{"compound": "tetragonal ZrTiPd", "space_group": "P4/mmm", "system": "neutral missing zirconium atom, 54-atom cell", "method": "GGA-PBEsol", "electronic DOS in a window of about ±0.4 eV centered on the Fermi energy [states/eV per atom]": 0.875}
{"compound": "trigonal Sc3CoAl3Sn2", "space_group": "P31m", "system": "neutral missing aluminum atom, 27-atom cell", "method": "GGA-PBEsol", "electronic DOS in a window of about ±0.4 eV centered on the Fermi energy [states/eV per atom]": 0.447}
{"compound": "tetragonal BaCu2InS4", "space_group": "I-42m", "system": "neutral indium on the barium site, 32-atom cell", "method": "DFT-LDA", "remark": "doubtful: the average over energy may be far from the value at the Fermi level itself, and can even change the other way", "electronic DOS in a window of about ±0.4 eV centered on the Fermi energy [states/eV per atom]": 0.351}
{"compound": "orthorhombic ZrCu4Al8", "space_group": "Immm", "system": "neutral carbon interstitial, 26-atom cell", "method": "HISS", "electronic DOS in a window of about ±0.4 eV centered on the Fermi energy [states/eV per atom]": 0.237}
{"compound": "AuCu2SbS4", "space_group": "I-42m", "system": "Cd substituting for Au, 1 in 4", "method": "GGA-PBEsol", "electronic DOS in a window of about ±0.4 eV centered on the Fermi energy [states/eV per atom]": 0.340}
{"compound": "orthorhombic Ta2RuCo5", "space_group": "Cmmm", "method": "HSE", "electronic DOS in a window of about ±0.4 eV centered on the Fermi energy [states/eV per atom]": 0.328}
{"compound": "tetragonal ScZr12Zn3", "space_group": "P4/mmm", "method": "r²SCAN+SOC", "electronic DOS in a window of about ±0.4 eV centered on the Fermi energy [states/eV per atom]": 1.001}
{"compound": "orthorhombic BaPtAl2", "space_group": "Cmcm", "system": "neutral missing barium atom, 32-atom cell", "method": "optB88-vdW", "electronic DOS in a window of about ±0.4 eV centered on the Fermi energy [states/eV per atom]": 0.495}